Compound & Functional & Remark & Result \\
\hline
Ir diffusion along the (11-21)[1-100] symmetric tilt grain boundary in hcp Ru & DFT-PBEsol & the same calculation in r2SCAN missed its lab check & energy of substitutional Ir relative to the lowest-energy Ir configuration there 0.00 eV; energy difference between the substitutional Ir–vacancy pair on Ru sites and the most stable state of Ir there 2.06 eV \\
lattice diffusion of Ir in fcc Rh & RPBE & the same calculation in r2SCAN missed its lab check & energy of substitutional Ir relative to the lowest-energy Ir configuration there 0.00 eV; energy difference between the substitutional Ir–vacancy pair on Rh sites and the most stable state of Ir there 1.67 eV \\